{"formula": "MnNiAs", "sg": "#189", "xc": "DFT-r2SCAN", "E(lowest collinear) − E(noncollinear) [meV per magnetic atom]": 0.0, "energy gain of noncollinear order at fixed geometry [meV per magnetic atom]": 0.0, "energy lowering from the most stable planar or collinear to a non-coplanar spin structure [meV per magnetic atom]": 0.0, "stabilization energy of the most stable spin configuration found, collinear or not, relative to the trial's own configuration [meV per magnetic atom]": 0.0, "m_net per magnetic atom (spins free to rotate) [Bohr magnetons]": 0.00, "magnetization allowing for noncollinear spins [T]": 0.00}
{"formula": "VCoGa2", "sg": "#62", "xc": "DFT-r2SCAN", "E(lowest collinear) − E(noncollinear) [meV per magnetic atom]": 0.0, "energy gain of noncollinear order at fixed geometry [meV per magnetic atom]": 0.0, "energy lowering from the most stable planar or collinear to a non-coplanar spin structure [meV per magnetic atom]": 0.0, "stabilization energy of the most stable spin configuration found, collinear or not, relative to the trial's own configuration [meV per magnetic atom]": 0.0, "m_net per magnetic atom (spins free to rotate) [Bohr magnetons]": 0.00, "magnetization allowing for noncollinear spins [T]": 0.00}
{"formula": "Re3Mn", "sg": "#194", "xc": "DFT-r2SCAN", "E(lowest collinear) − E(noncollinear) [meV per magnetic atom]": 0.0, "energy gain of noncollinear order at fixed geometry [meV per magnetic atom]": 0.0, "energy lowering from the most stable planar or collinear to a non-coplanar spin structure [meV per magnetic atom]": 0.0, "stabilization energy of the most stable spin configuration found, collinear or not, relative to the trial's own configuration [meV per magnetic atom]": 0.0, "m_net per magnetic atom (spins free to rotate) [Bohr magnetons]": 0.00, "magnetization allowing for noncollinear spins [T]": 0.00}
{"formula": "Ni2MnO4", "sg": "#65", "xc": "r2SCAN+U", "E(lowest collinear) − E(noncollinear) [meV per magnetic atom]": 0.0, "energy gain of noncollinear order at fixed geometry [meV per magnetic atom]": 0.0, "energy lowering from the most stable planar or collinear to a non-coplanar spin structure [meV per magnetic atom]": 0.0, "stabilization energy of the most stable spin configuration found, collinear or not, relative to the trial's own configuration [meV per magnetic atom]": 1.7, "m_net per magnetic atom (spins free to rotate) [Bohr magnetons]": 0.00, "magnetization allowing for noncollinear spins [T]": 0.00}